When the elementary step SiH<sub>2</sub>Br<sub>2</sub>* + * → SiHBr<sub>2</sub>* + H* on Mo(321) is calculated with harmonic transition-state theory on r²SCAN+rVV10//rev-vdW-DF2 (remark: the same calculation in rev-vdW-DF2 missed its lab check on barriers; the path may rise further; it probably has a faster way to split; only an estimate, as no saddle converged; a reactant or product has no intact minimum), the log10 k<sub>f</sub>(200 °C) in s⁻¹ is 9.8, the log10 k<sub>f</sub>(300 °C) in s⁻¹ is 10.3, the log10 k<sub>f</sub>(400 °C) in s⁻¹ is 10.6 and the log10 of the reaction probability per incident gas molecule at 300 °C is 0.0.

We ran harmonic transition-state theory on optB88-vdW//rev-vdW-DF2 on the elementary step Al(C<sub>2</sub>H<sub>5</sub>)Cl* → AlCl* + C<sub>2</sub>H<sub>5</sub>* on CoAl(110) with mixed Al/Co termination (remark: the same calculation in rev-vdW-DF2 missed its lab check on barriers) and found that its log10 k<sub>f</sub>(200 °C) in s⁻¹ is 7.5, its log10 k<sub>f</sub>(300 °C) in s⁻¹ is 8.2, its log10 k<sub>f</sub>(400 °C) in s⁻¹ is 8.7 and its log10 of the site-normalized backward rate constant in s⁻¹ at unit coverages, 300 °C is 8.0.

We ran harmonic transition-state theory on rev-vdW-DF2 on the reaction cyclo[CCCHCHCH]* → CHCHCHCC* on Si-terminated PtSi(011) (axes b < a < c) (remark: this method missed its lab check on barriers) and found that its log10 k<sub>f</sub>(200 °C) in s⁻¹ is -12.6, its log10 k<sub>f</sub>(300 °C) in s⁻¹ is -8.1 and its log10 k<sub>f</sub>(400 °C) in s⁻¹ is -5.0.

When the reaction IrCl* → Ir* + Cl* on Ir(111) precovered with 5.8 I per nm² (1.03 nm² cell) is calculated with harmonic transition-state theory on optB88-vdW//rev-vdW-DF2 (remark: the same calculation in rev-vdW-DF2 missed its lab check on clean surfaces' barriers), the log10 k<sub>f</sub>(200 °C) in s⁻¹ is 8.1, the log10 k<sub>f</sub>(300 °C) in s⁻¹ is 8.9, the log10 k<sub>f</sub>(400 °C) in s⁻¹ is 9.4 and the log10 of the site-normalized backward rate constant in s⁻¹ at unit coverages, 300 °C is 6.3.

We ran harmonic transition-state theory on r²SCAN+rVV10//rev-vdW-DF2 on the decomposition of adsorbed Mo(NH<sub>3</sub>)F<sub>2</sub> to adsorbed MoF<sub>2</sub> and NH<sub>3</sub> over the Mo/N-terminated (001) surface of β-Mo<sub>2</sub>N (remark: the same calculation in rev-vdW-DF2 missed its lab check on barriers) and found that its log10 k<sub>f</sub>(200 °C) in s⁻¹ is 5.0, its log10 k<sub>f</sub>(300 °C) in s⁻¹ is 6.3 and its log10 k<sub>f</sub>(400 °C) in s⁻¹ is 7.3.

We ran harmonic transition-state theory on RPBE//rev-vdW-DF2 on the elementary step CH<sub>3</sub>NCH* + * → CH<sub>3</sub>NC* + H* on Rh(111) and found that its log10 k<sub>f</sub>(200 °C) in s⁻¹ is 7.4, its log10 k<sub>f</sub>(300 °C) in s⁻¹ is 8.5, its log10 k<sub>f</sub>(400 °C) in s⁻¹ is 9.3 and its log10 of the site-normalized backward rate constant in s⁻¹ at unit coverages, 300 °C is 3.8.

When the elementary step CH<sub>3</sub>CH<sub>2</sub>CH* + * → CH<sub>3</sub>CH<sub>2</sub>C* + H* on Co(0001) is calculated with harmonic transition-state theory on rev-vdW-DF2 (remark: this method missed its lab check on barriers), the log10 k<sub>f</sub>(200 °C) in s⁻¹ is 12.9, the log10 k<sub>f</sub>(300 °C) in s⁻¹ is 13.0, the log10 k<sub>f</sub>(400 °C) in s⁻¹ is 13.0 and the log10 of the site-normalized backward rate constant in s⁻¹ at unit coverages, 300 °C is 7.4.

When the reaction TiF<sub>4</sub>* + AlI<sub>3</sub>* → AlFI<sub>3</sub>* + TiF<sub>3</sub>* on the Al-terminated Al<sub>3</sub>Ti(110) surface is calculated with harmonic transition-state theory on rev-vdW-DF2 (remark: this method missed its lab check on barriers; only an estimate, as no saddle converged; further bonds break past the saddle), the lg(k<sub>f</sub>/s⁻¹) at 200 °C, site-normalised, unit coverages is -12.2, the lg(k<sub>f</sub>/s⁻¹) at 300 °C, site-normalised, unit coverages is -7.7, the lg(k<sub>f</sub>/s⁻¹) at 400 °C, site-normalised, unit coverages is -4.6 and the log10 of the site-normalized backward rate constant in s⁻¹ at unit coverages, 300 °C is 3.8.

We ran harmonic transition-state theory on r²SCAN+rVV10//rev-vdW-DF2 on the CH<sub>3</sub>CH* → CH<sub>3</sub>* + CH* step on the Si-terminated IrSi(011) surface, indexed with b < a < c (remark: the same calculation in rev-vdW-DF2 missed its lab check on barriers) and found that its log10 k<sub>f</sub>(200 °C) in s⁻¹ is -8.3, its log10 k<sub>f</sub>(300 °C) in s⁻¹ is -4.4, its log10 k<sub>f</sub>(400 °C) in s⁻¹ is -1.7 and its log10 of the site-normalized backward rate constant in s⁻¹ at unit coverages, 300 °C is -2.5.

We ran harmonic transition-state theory on optB88-vdW//rev-vdW-DF2 on the reaction cyclo[CH2CH2CHCHCH]* → CpH* + H* on Sc/Si-terminated ScSi(010) (axes c < a < b) (remark: the same calculation in rev-vdW-DF2 missed its lab check on barriers; the barrier may be too low, as DFT didn't follow the whole path) and found that its log10 k<sub>f</sub>(200 °C) in s⁻¹ is 5.1, its log10 k<sub>f</sub>(300 °C) in s⁻¹ is 6.4, its log10 k<sub>f</sub>(400 °C) in s⁻¹ is 7.3 and its log10 of the site-normalized backward rate constant in s⁻¹ at unit coverages, 300 °C is 6.0.

When cyclo[C(CHCH<sub>3</sub>)CHCHCHCH]_ad + O_ad → cyclo[C(CHCH<sub>2</sub>)CHCHCHCH]_ad + OH_ad on the (10-11) surface of Ru is calculated with harmonic transition-state theory on rev-vdW-DF2 (remark: this method missed its lab check on barriers), the lg(k<sub>f</sub>/s⁻¹) at 200 °C, site-normalised, unit coverages is 1.1, the lg(k<sub>f</sub>/s⁻¹) at 300 °C, site-normalised, unit coverages is 3.1, the lg(k<sub>f</sub>/s⁻¹) at 400 °C, site-normalised, unit coverages is 4.6 and the log10 of the site-normalized backward rate constant in s⁻¹ at unit coverages, 300 °C is 4.3.

We ran harmonic transition-state theory on rev-vdW-DF2 on the reaction Rh(CH3C(O)CHC(CH2)O)(acac)2* → Rh(acac)2* + CH3C(O)CHC(CH2)O* on Si-terminated MnP-type RhSi(011) (axes b < a < c) (acac: acetylacetonate) (remark: this method missed its lab check on barriers; the barrier may be too low, as DFT didn't follow the whole path; the saddle is mainly another motion than the bond's breaking) and found that its log10 k<sub>f</sub>(200 °C) in s⁻¹ is 0.6, its log10 k<sub>f</sub>(300 °C) in s⁻¹ is 2.8, its log10 k<sub>f</sub>(400 °C) in s⁻¹ is 4.3 and its log10 of the site-normalized backward rate constant in s⁻¹ at unit coverages, 300 °C is -11.9.

When surface decomposition of SiCl<sub>3</sub>* to SiCl<sub>2</sub>* + Cl* on the Si termination of TiSi<sub>2</sub>(111) in the C54 phase is calculated with harmonic transition-state theory on r²SCAN+rVV10//rev-vdW-DF2 (remark: the same calculation in rev-vdW-DF2 missed its lab check on barriers), the log10 k<sub>f</sub>(200 °C) in s⁻¹ is 10.3, the log10 k<sub>f</sub>(300 °C) in s⁻¹ is 10.7, the log10 k<sub>f</sub>(400 °C) in s⁻¹ is 11.0 and the log10 of the site-normalized backward rate constant in s⁻¹ at unit coverages, 300 °C is 11.1.

When the dissociation of adsorbed CH<sub>3</sub>Cl into adsorbed CH<sub>3</sub> and Cl on the N/Ti-terminated TiN(100) surface is calculated with harmonic transition-state theory on rev-vdW-DF2 (remark: this method missed its lab check on barriers; a structure isn't fully relaxed), the log10 k<sub>f</sub>(200 °C) in s⁻¹ is 10.1, the log10 k<sub>f</sub>(300 °C) in s⁻¹ is 10.8, the log10 k<sub>f</sub>(400 °C) in s⁻¹ is 11.3, the log10 of the site-normalized backward rate constant in s⁻¹ at unit coverages, 300 °C is -2.5 and the log10 of the reaction probability per incident gas molecule at 300 °C is -0.7.

We ran harmonic transition-state theory on r²SCAN+rVV10//rev-vdW-DF2 on the reaction CH3CH2CH2* → CH3CHCH2* + H* on Al/Rh-terminated RhAl(110) (remark: the same calculation in rev-vdW-DF2 missed its lab check on barriers) and found that its log10 k<sub>f</sub>(200 °C) in s⁻¹ is 8.7, its log10 k<sub>f</sub>(300 °C) in s⁻¹ is 9.4, its log10 k<sub>f</sub>(400 °C) in s⁻¹ is 9.9 and its log10 of the site-normalized backward rate constant in s⁻¹ at unit coverages, 300 °C is 3.9.

We ran harmonic transition-state theory on r²SCAN+rVV10//rev-vdW-DF2 on the reaction AlCpCl2* → AlCpCl* + Cl* on Al/Sc-terminated Al3Sc(111) (remark: the same calculation in rev-vdW-DF2 missed its lab check on barriers) and found that its log10 k<sub>f</sub>(200 °C) in s⁻¹ is 10.6, its log10 k<sub>f</sub>(300 °C) in s⁻¹ is 11.0, its log10 k<sub>f</sub>(400 °C) in s⁻¹ is 11.2, its log10 of the site-normalized backward rate constant in s⁻¹ at unit coverages, 300 °C is 9.7 and its log10 of the reaction probability per incident gas molecule at 300 °C is 0.0.